Simulation summary

We ran PBE on NiPd in P-3m1 and found that its net magnetic moment is 0.51 μB per atom.

We ran r2SCAN on Ta2CrMoP4 in P3m1 and found that its density is 9.025 g/cm³, its mean distance to the nearest neighbour is 2.438 Å, its lattice constant a is 3.252 Å, its lattice constant c is 12.73 Å and its mean distance from the Cr site to its 6 nearest neighbours is 2.343 Å.

We ran rev-vdW-DF2 on GeSSe in P3m1 and found that its volume is 21.7 Å³ per atom.

We ran optB88-vdW on In2GaAs2Sb in P-3m1 (-2.4% biaxial strain in the (0001) plane, other dimensions held) and found that its density of states within about 0.2 eV of the Fermi level is 0.468 states/eV per atom.